| Crystal | Space group | Functional | Result |
|---|---|---|---|
| HfZrZn2Al | Amm2 | r2SCAN | unscreened intraband plasma energy 3.30 eV; smallest principal Drude plasma energy ħω_p 2.74 eV; lowest plasmon energy 15.95 eV; −ε′/ε″ (633 nm) 0.04; solar absorptivity of the opaque material 43 %; luminous transmittance T_lum for a 10 nm thin film 25 % |
| Hf₂Zr₃In | Pmc2₁, orthorhombic | r2SCAN | unscreened intraband plasma energy 2.17 eV; smallest principal Drude plasma energy ħω_p 1.92 eV; lowest plasmon energy 15.76 eV; −ε′/ε″ (633 nm) 0.04; solar absorptivity of the opaque material 40 %; luminous transmittance T_lum for a 10 nm thin film 19 % |
| Nb₂Au | I4/mmm, tetragonal | r2SCAN | unscreened intraband plasma energy 6.05 eV; smallest principal Drude plasma energy ħω_p 5.47 eV; lowest plasmon energy 14.64 eV; −ε′/ε″ (633 nm) 0.21; solar absorptivity of the opaque material 35 %; luminous transmittance T_lum for a 10 nm thin film 17 % |
| ZrCo4Au | F-43m | r2SCAN | unscreened intraband plasma energy 3.73 eV; −ε′/ε″ (633 nm) 0.09; solar absorptivity of the opaque material 38 %; luminous transmittance T_lum for a 10 nm thin film 22 %; average imaginary part of the interband relative permittivity (800–2500 nm) 50 |
| ScFeRh₂ | P4/mmm, tetragonal | r2SCAN | unscreened intraband plasma energy 3.07 eV; smallest principal Drude plasma energy ħω_p 2.98 eV; lowest plasmon energy 10.69 eV; solar absorptivity of the opaque material 42 %; luminous transmittance T_lum for a 10 nm thin film 21 %; spectral extent of optical hyperbolicity 0.00 eV |
| Pu₂RuPb | P4/mmm, tetragonal | r2SCAN | unscreened intraband plasma energy 2.28 eV; lowest plasmon energy 12.31 eV; −ε′/ε″ (633 nm) 0.12; solar absorptivity of the opaque material 39 %; luminous transmittance T_lum for a 10 nm thin film 22 %; average imaginary part of the interband relative permittivity (800–2500 nm) 56 |
| W₇Mo₅ | Cmmm, orthorhombic | r2SCAN | unscreened intraband plasma energy 7.32 eV; lowest plasmon energy 10.63 eV; solar absorptivity of the opaque material 36 %; luminous transmittance T_lum for a 10 nm thin film 16 %; spectral extent of optical hyperbolicity 0.00 eV; average imaginary part of the interband relative permittivity (800–2500 nm) 21 |
| Fe₇Ge | I4/mmm, tetragonal | r2SCAN | unscreened intraband plasma energy 4.98 eV; smallest principal Drude plasma energy ħω_p 4.68 eV; lowest plasmon energy 18.47 eV; −ε′/ε″ (633 nm) 0.29; solar absorptivity of the opaque material 36 %; luminous transmittance T_lum for a 10 nm thin film 23 % |
| YMg₁₁Au | C2/m, monoclinic | r2SCAN | unscreened intraband plasma energy 4.45 eV; smallest principal Drude plasma energy ħω_p 4.10 eV; lowest plasmon energy 10.92 eV; −ε′/ε″ (633 nm) 0.84; solar absorptivity of the opaque material 24 %; luminous transmittance T_lum for a 10 nm thin film 19 % |
| CaRhGe₂ | Cmcm, orthorhombic | r2SCAN | unscreened intraband plasma energy 4.79 eV; smallest principal Drude plasma energy ħω_p 3.76 eV; lowest plasmon energy 16.23 eV; −ε′/ε″ (633 nm) 0.20; solar absorptivity of the opaque material 44 %; luminous transmittance T_lum for a 10 nm thin film 39 % |
| SrCa₂Pd | Cmcm, orthorhombic | r2SCAN | unscreened intraband plasma energy 2.60 eV; smallest principal Drude plasma energy ħω_p 2.29 eV; lowest plasmon energy 5.84 eV; −ε′/ε″ (633 nm) 1.3; solar absorptivity of the opaque material 34 %; luminous transmittance T_lum for a 10 nm thin film 55 % |
| La₂Au₂Ga₃ | C2/m, monoclinic | r2SCAN | unscreened intraband plasma energy 3.89 eV; smallest principal Drude plasma energy ħω_p 3.74 eV; lowest plasmon energy 12.62 eV; −ε′/ε″ (633 nm) 0.18; solar absorptivity of the opaque material 39 %; luminous transmittance T_lum for a 10 nm thin film 23 % |
| SrAg₄Si₂ | Cmmm, orthorhombic | r2SCAN | unscreened intraband plasma energy 5.88 eV; smallest principal Drude plasma energy ħω_p 5.37 eV; lowest plasmon energy 11.43 eV; −ε′/ε″ (633 nm) 0.41; solar absorptivity of the opaque material 38 %; luminous transmittance T_lum for a 10 nm thin film 40 % |
| YRhSn₂ | Cmcm, orthorhombic | r2SCAN | unscreened intraband plasma energy 3.70 eV; smallest principal Drude plasma energy ħω_p 3.30 eV; lowest plasmon energy 14.47 eV; solar absorptivity of the opaque material 48 %; luminous transmittance T_lum for a 10 nm thin film 28 %; spectral extent of optical hyperbolicity 0.00 eV |
| LaZrSn | P4/nmm, tetragonal | r2SCAN | unscreened intraband plasma energy 2.56 eV; smallest principal Drude plasma energy ħω_p 1.39 eV; lowest plasmon energy 13.38 eV; solar absorptivity of the opaque material 52 %; luminous transmittance T_lum for a 10 nm thin film 25 %; spectral extent of optical hyperbolicity 0.00 eV |
| Sc₃Cu₂In | P4/mmm, tetragonal | r2SCAN | unscreened intraband plasma energy 4.46 eV; smallest principal Drude plasma energy ħω_p 4.09 eV; lowest plasmon energy 12.83 eV; solar absorptivity of the opaque material 47 %; luminous transmittance T_lum for a 10 nm thin film 34 %; spectral extent of optical hyperbolicity 0.00 eV |